otherwise clean 2×1-reconstructed Ge(001) with the first atom's dimer partner replaced by one Ga atom, reaction H* + H* → H2(g) (recombinative desorption) at neighbouring atoms of two dimers in one row (Ge-H and Ge-H), slab model with a 2.56 nm² lateral cell by transition-state theory on r2SCAN+rVV10 (remark: this method missed its lab check on barriers) => log10 of the rate constant of crossing the barrier in s⁻¹ (300 °C) -0.1, log10 of the rate constant of crossing the barrier in s⁻¹ (400 °C) 1.9, log10 of the rate constant of crossing the barrier in s⁻¹ (500 °C) 3.4
Re(0001) with 8.6 F per nm² on its terrace, etch step *ReF4 + *F → ReF5(g) (the Re is an adatom, and takes F from the terrace), 1.05 nm² cell by transition-state theory on rev-vdW-DF2//r2SCAN+rVV10 (remark: not checked against measurements; the products lie above the transition state; the reference surface relaxed to a lower form; the surface rearranged as it relaxed) => log10 of the rate constant of crossing the barrier in s⁻¹ (25 °C) 2.8, log10 of the rate constant of crossing the barrier in s⁻¹ (250 °C) 6.8, log10 of the rate constant of crossing the barrier in s⁻¹ (600 °C) 8.9
SiO2 (amorphous, OH coverage 4.1 nm⁻²), reaction O-H* + O-Ta(NtBu)(NMe2)2* → (O)2Ta(NtBu)(NMe2)* + HNMe2 (later ligand exchange; following O-H* + Ta(NtBu)(NMe2)3 → O-Ta(NtBu)(NMe2)2* + HNMe2; the grafted Ta is bonded to one O of the surface), simulation box cross-sectional area: 1.45 nm2 by transition-state theory on RPBE//r2SCAN+rVV10 (remark: r2SCAN+rVV10 missed its lab check on barriers; may be largely strain; one patch of a glass that a learned potential made) => log10 of the rate constant of crossing the barrier in s⁻¹ (100 °C) 8.9, log10 of the rate constant of crossing the barrier in s⁻¹ (200 °C) 9.5, log10 of the rate constant of crossing the barrier in s⁻¹ (300 °C) 9.9, log10 of the rate constant of crossing the barrier in s⁻¹ (400 °C) 10.2
hydrogen-terminated Si(111) surface, reaction Ga(CH3)3(g) + H* → Ga(CH3)2* + CH4(g) (exchange with a surface group; the two bonds swap partners) at a surface Si atom, slab model with a 1.15 nm² lateral cell by transition-state theory on rev-vdW-DF2//r2SCAN+rVV10 (remark: not checked against measurements) => log10 of the rate constant of crossing the barrier in s⁻¹ (from the adsorbed state, 800 °C) 6.4, log10 of the rate constant of crossing the barrier in s⁻¹ (from the adsorbed state, 1000 °C) 7.3
clean TiO2 anatase (101), etch step *OH + *OH → *O + H2O(g) (H2O forming from OH and a neighbouring OH; once the site has reacted with 2 HBr), simulation box with 1.16 nm² in-plane area by transition-state theory on HSE06-D3(BJ)//r2SCAN+rVV10 (remark: not checked against measurements; the initial surface may have a lower form; the products lie above the transition state) => log10 of the rate constant of crossing the barrier in s⁻¹ (25 °C) -2.2, log10 of the rate constant of crossing the barrier in s⁻¹ (250 °C) 4.0, log10 of the rate constant of crossing the barrier in s⁻¹ (600 °C) 7.3
clean monoclinic ZrO2(001) surface, etch step *OH + *OH → *O + H2O(g) (H2O forming from OH and a neighbouring OH; once the site has reacted with 2 HF), simulation box with 1.07 nm² in-plane area by transition-state theory on HSE06-D3(BJ)//r2SCAN+rVV10 (remark: not checked against measurements; the initial surface may have a lower form; the products lie above the transition state; the surface is metastable, as it has a lower form) => log10 of the rate constant of crossing the barrier in s⁻¹ (25 °C) -4.9, log10 of the rate constant of crossing the barrier in s⁻¹ (250 °C) 2.9, log10 of the rate constant of crossing the barrier in s⁻¹ (600 °C) 7.0
hydroxylated α-phase Al2O3(0001) at 15.3 bridging OH per nm², reaction O-SiH2(NHtBu)* + H2O → O-SiH2(OH)* + tBuNH2 (co-reactant's ligand exchange; following O-H* + SiH2(NHtBu)2 → O-SiH2(NHtBu)* + tBuNH2; the grafted Si is bonded to one O of the surface), simulation box cross-sectional area: 1.37 nm2 by transition-state theory on r2SCAN+rVV10 (remark: this method missed its lab check on barriers) => log10 of the rate constant of crossing the barrier in s⁻¹ (from the adsorbed state, 300 °C) 2.8, log10 of the rate constant of crossing the barrier in s⁻¹ (from the adsorbed state, 400 °C) 4.1
β-Si3N4(0001) surface with 6.0 NH2/nm² and 6.0 NH/nm², reaction N-H* + TiCp(NMe2)3 → N-Ti(C5H5)(NMe2)2* + HNMe2 (first ligand exchange), simulation box cross-sectional area: 1.50 nm2 by transition-state theory on r2SCAN+rVV10 (remark: this method missed its lab check on barriers) => log10 of the rate constant of crossing the barrier in s⁻¹ (from the adsorbed state, 100 °C) -7.7, log10 of the rate constant of crossing the barrier in s⁻¹ (from the adsorbed state, 200 °C) -3.6, log10 of the rate constant of crossing the barrier in s⁻¹ (from the adsorbed state, 300 °C) -0.9, log10 of the rate constant of crossing the barrier in s⁻¹ (from the adsorbed state, 400 °C) 1.0
clean cobalt (0001) surface, reaction Cl* + H* → HCl (ligand's removal by adsorbed hydrogen; following HCl → Cl* + H*), slab model with a 0.84 nm² lateral cell by transition-state theory on RPBE//r2SCAN+rVV10 (remark: not checked against measurements; the products lie above the transition state) => log10 of the rate constant of crossing the barrier in s⁻¹ (100 °C) -5.4, log10 of the rate constant of crossing the barrier in s⁻¹ (200 °C) -1.0, log10 of the rate constant of crossing the barrier in s⁻¹ (300 °C) 1.8, log10 of the rate constant of crossing the barrier in s⁻¹ (400 °C) 3.8
bare bixbyite Y2O3(111), ligand transfer O* + SO2Cl2 → O-SO2Cl* + Cl*, which hands Cl to a top Y atom (originally bonded to 5 O), 1.94 nm² cell by transition-state theory on HSE06-D3(BJ)//r2SCAN+rVV10 (remark: not checked against measurements; a barrierless path may exist; a higher saddle may lie on the way; the saddle covers only a later part of the step) => log10 of the rate constant of crossing the barrier in s⁻¹ (from the adsorbed state, 150 °C) 8.9, log10 of the rate constant of crossing the barrier in s⁻¹ (from the adsorbed state, 250 °C) 9.6, log10 of the rate constant of crossing the barrier in s⁻¹ (from the adsorbed state, 350 °C) 10.2
otherwise clean GaAs(001) c(4x4)α, reaction AsH2C(CH3)3(g) + Cl* → AsHC(CH3)3* + HCl(g) (exchange with a surface group; the molecule's H atom bonds to the surface group's Cl atom, and the rest of the molecule stays on the surface) at a surface Ga atom, H-capped neighbouring As, middle dimer of the block, lateral cell 1.28 nm² by transition-state theory on HSE06-D3(BJ)//r2SCAN+rVV10 (remark: not checked against measurements; the barrier may be largely the molecule's release from another site) => log10 of the rate constant of crossing the barrier in s⁻¹ (from the adsorbed state, 400 °C) 0.5, log10 of the rate constant of crossing the barrier in s⁻¹ (from the adsorbed state, 550 °C) 2.8, log10 of the rate constant of crossing the barrier in s⁻¹ (from the adsorbed state, 700 °C) 4.4
bare Ir(111), reaction TiCl4 → TiCl3* + Cl* (dissociative adsorption), 1.02 nm² cell by transition-state theory on rev-vdW-DF2//r2SCAN+rVV10 (remark: r2SCAN+rVV10 missed its lab check on barriers; a lower path may exist) => log10 of the rate constant of crossing the barrier in s⁻¹ (from the adsorbed state, 100 °C) 8.6, log10 of the rate constant of crossing the barrier in s⁻¹ (from the adsorbed state, 200 °C) 9.5, log10 of the rate constant of crossing the barrier in s⁻¹ (from the adsorbed state, 300 °C) 10.1, log10 of the rate constant of crossing the barrier in s⁻¹ (from the adsorbed state, 400 °C) 10.5